Calculations on a surface Zr atom (bonded to 6 O, and to Cl of the adsorbate; 1.3 Å below the adsorbate-free surface's top heavy atom; one of 4 alike) beside reacted SiMeCl3 (split into CH3Cl2Si (on O and Zr) and Cl (on Zr)) on bare monoclinic ZrO2(-111) (coverage 0.75 per nm²) with r2SCAN ΔSCF on r2SCAN+rVV10 geometries (remark: its lab check passed, but had no case like this; its calibration, in a metal, may not carry over; other products may be lower; less sure for a transition metal in a compound) yield a Zr 3d5/2 BE (vs. E_vac of the adsorbate-free surface, one-point calibration to experiment) of 186.81 eV. Calculations on a Zr atom (in C6H16N2Zr; bonded to 2 N, and to 2 O of the surface) of the adsorbed product of the step O-H* + O-Zr(NEtMe)3* → (O)2Zr(NEtMe)2* + HNEtMe (earlier: Zr(NEtMe)4 binds at O-H and loses NEtMe as HNEtMe) on a-InGaZnO4 functionalized with OH at 6.9 groups/nm² (at a coverage of 0.86/nm²) with PBEsol ΔSCF on r2SCAN+rVV10 geometries (remark: its lab check passed, but had no case like this; one small patch, and a learned potential made the glass; the surface is metastable, as it has a lower form; its calibration, in a metal, may not carry over; the product may have lower forms; less sure for a transition metal in a compound) yield a Zr 3d5/2 BE (vs. E_vac of the adsorbate-free surface, one-point calibration to experiment) of 184.89 eV. Calculations on a Zr atom (bonded to 4 Cl, and to 3 Co of the surface) of intact adsorbed ZrCl4 on clean Co(0001) surface (at a coverage of 1.19/nm²) with RPBE ΔSCF on r2SCAN+rVV10 geometries (remark: its lab check passed, but had no case like this; its calibration, in a metal, may not carry over; about the mean of a spin-split line; less sure for a transition metal in a compound) yield a Zr 3d5/2 BE (vs. EF, one-point calibration to experiment) of 180.11 eV. Calculations on a Zr atom (in C8H26N4Zr; bonded to 4 N, and to O of the surface) of reacted Zr(NMe2)4 (turned into C8H26N4Zr (with H2 from the slab, on O)) on hydroxylated monoclinic HfO2(-111), with 2.3 terminal OH, 2.3 bridging OH and 2.3 H2O per nm² (coverage 0.76 per nm²) with r2SCAN ΔSCF on r2SCAN+rVV10 geometries (remark: its lab check passed, but had no case like this; its calibration, in a metal, may not carry over; other products may be lower; less sure for a transition metal in a compound) yield a Zr 3d5/2 BE (vs. E_vac of the adsorbate-free surface, one-point calibration to experiment) of 186.41 eV. With PBEsol ΔSCF on r2SCAN+rVV10 geometries, we obtain for a Zr atom (bonded to 4 Cl, and to 2 Ge of the surface) of intact adsorbed ZrCl4 on adsorbate-free (100) surface of Si0.5Ge0.5 with p(2×2)-ordered tilted dimers (at a coverage of 0.82/nm²) (remark: its lab check passed, but had no case like this; one random arrangement of the alloy; its calibration, in a metal, may not carry over; less sure, as electrons probably drifted into a level that the hole pulls down; less sure for a transition metal in a compound) a Zr 3d5/2 BE (vs. E_vac of the adsorbate-free surface, one-point calibration to experiment) of 186.17 eV.